Calculated properties

According to SevenNet-l3i5 (machine-learned potential), MoRe3S4Te4 [#160] has a bulk modulus B of 48 GPa.
According to SCC-DFTB (tight binding), 4H diamond (C) (+1.6% uniaxial deformation along [0001]) has a strain energy per atom of 6.114 meV/atom and a stress along the uniaxial loading direction (positive for tension) of 21.14 GPa.
At the PBEsol level, HfSnSe4 [P-4m2] shows a DOS within ~0.2 eV of EF of 0.203 states/eV per atom.
At the PBEsol level, a sheet of Sc3SbTe6 (remark: doubtful) shows an ionisation energy of 5.63 eV.
At the PBEsol level, CdGa4O8Zn [#216] shows a formation energy of -1.78 eV atom⁻¹.
According to LDA, PtSe8SnTa2 [#156] (remark: doubtful: it includes the strain energy of another functional's geometry) has a formation energy of -0.53 eV atom⁻¹.
According to PBE, C2Ge2Sn [#160] has an average volume per atom of 15.8 Å³/atom.
At the HSE06 level, a 2D sheet of GaSeTeTl shows a computed band gap Eg of 0.28 eV.